* In2AlAs3 (I-4m2): HSE theoretical smallest valence-to-conduction band gap at the same k-point 0.884 eV
* trigonal Cd2ZnS3 (P3m1): GW (G0W0 from LDA) theoretical smallest valence-to-conduction band gap at the same k-point 2.262 eV